Calculated properties

formula	space group	method	Fermi-level density of states [per eV per atom]
Fe<sub>3</sub>Co	Pmma, no. 51	DFT (r2SCAN)	0.33
Fe<sub>2</sub>Rh<sub>3</sub>Ir<sub>4</sub>	C2/m, no. 12	DFT (r2SCAN)	0.91
PtAu<sub>3</sub>	I4/mmm, no. 139	DFT (r2SCAN)	0.28
Ba2ZnTaO6	Fm-3m	DFT (r2SCAN)	0.49
Hf<sub>2</sub>Co	C2/m, no. 12	DFT (r2SCAN)	0.72
MgPdAu	P6<sub>3</sub>/mmc, no. 194	DFT (r2SCAN)	0.29
MnFeN2	I-42d	DFT (r2SCAN)	0.34
Sr<sub>2</sub>AuGa<sub>3</sub>	P-6m2, no. 187	DFT (r2SCAN)	0.63
Ag<sub>6</sub>ZnSn	P-1, no. 2	DFT (r2SCAN)	0.25
Zr<sub>6</sub>Pd<sub>2</sub>O	P2<sub>1</sub>/c, no. 14	DFT (r2SCAN)	0.68
MgPd<sub>7</sub>Pt<sub>4</sub>	P-1, no. 2	DFT (r2SCAN)	1.49
Ti<sub>3</sub>In<sub>2</sub>Ga	Cmmm, no. 65	DFT (r2SCAN)	0.52